DFT results

## diamond-cubic Ge in Fd-3m, no. 227, N-Ga pair (N(Ge)–Ga(Ge)), at the measured lattice, charge -1, spin 1/2, about C3v symmetry, nucleus: Ge with 1 N at 2.08 Å and 3 Ge at 2.50 Å, with the most spin, mean of 3 alike
PBEsol on HSE06 geometries results
remark: the cell is far too small for this state; sensitive to the k-mesh; the isotropic part lacks core polarization
isotropic ⁷³Ge hyperfine coupling a: -47.5 MHz
axial ⁷³Ge hyperfine coupling b (A∥ = a + 2b): -1.55 MHz

## tetragonal GeO2, substitutional Ru on the Ge site (Ru(Ge)), charge +1, spin 3/2, about D2h symmetry, nucleus: Ge with 6 O at 1.87 to 1.95 Å, 3.48 Å from the atom with the most spin, mean of 4 alike
HSE06 hybrid DFT results
remark: the isotropic part lacks core polarization
isotropic ⁷³Ge hyperfine coupling a: -0.49 MHz
axial ⁷³Ge hyperfine coupling b (A∥ = a + 2b): -0.12 MHz

## diamond (C), C-Ge pair (C(i)–Ge(C)), charge -1, spin 1/2, about Cs symmetry, nucleus: Ge with 5 C at 1.80 to 2.08 Å, part of the defect, 2.43 Å from the atom with the most spin
DD-PBE0 on HSE06 geometries results
remark: the isotropic part lacks core polarization
isotropic ⁷³Ge hyperfine coupling a: -1.02 MHz
axial ⁷³Ge hyperfine coupling b (A∥ = a + 2b): -0.15 MHz

## zincblende Si0.5Ge0.5 in F-43m, no. 216, substitutional Ta on the Si site (Ta(Si)), an ordered alloy, charge 0, spin 1/2, about D2d symmetry, nucleus: Ge with 3 Si at 2.39 to 2.40 Å and 1 Ta at 2.53 Å, 2.53 Å from the atom with the most spin, mean of 4 alike
DD-PBE0 on HSE06 geometries results
remark: the isotropic part lacks core polarization
isotropic ⁷³Ge hyperfine coupling a: 12.1 MHz
axial ⁷³Ge hyperfine coupling b (A∥ = a + 2b): 0.45 MHz

## beta-Si3N4, Ge-C pair (Ge(Si)–C(Si)), charge +1, spin 1/2, about C1 symmetry, nucleus: Ge with 4 N at 1.80 to 1.90 Å, part of the defect, 3.34 Å from the atom with the most spin
DD-PBE0 on HSE06 geometries results
remark: the isotropic part lacks core polarization
isotropic ⁷³Ge hyperfine coupling a: 1.44 MHz
axial ⁷³Ge hyperfine coupling b (A∥ = a + 2b): -0.10 MHz

## alpha-quartz SiO2 in P3221, no. 154, Ge-Ga pair (Ge(Si)–Ga(Si)), charge 0, spin 1/2, about C1 symmetry, nucleus: Ge with 4 O at 1.71 to 1.81 Å, part of the defect, 1.81 Å from the atom with the most spin
HSE06 hybrid DFT results
remark: HSE06, which gave the structure, may spread the hole too far; the isotropic part lacks core polarization
isotropic ⁷³Ge hyperfine coupling a: 17.1 MHz
axial ⁷³Ge hyperfine coupling b (A∥ = a + 2b): 0.41 MHz

## alpha-Al2O3, La-Ge pair (La(Al)–Ge(Al)), charge 0, spin 1/2, about C1 symmetry, nucleus: Ge with 6 O at 1.94 to 2.15 Å, part of the defect and with the most spin
r2SCAN on HSE06 geometries results
remark: this charge is never the stable one; the isotropic part lacks core polarization
isotropic ⁷³Ge hyperfine coupling a: -1457 MHz
axial ⁷³Ge hyperfine coupling b (A∥ = a + 2b): -3.47 MHz

## A-La2O3, vacancy-Ge pair (Vac(O)–Ge(La)), charge 0, spin 1/2, on the O site with 4 La at a mean 2.39 Å, about Cs symmetry, nucleus: Ge with 2 O at 1.91 Å, part of the defect and with the most spin
HSE06 hybrid DFT results
remark: this charge is never the stable one; the isotropic part lacks core polarization
isotropic ⁷³Ge hyperfine coupling a: 0.57 MHz
axial ⁷³Ge hyperfine coupling b (A∥ = a + 2b): -24.5 MHz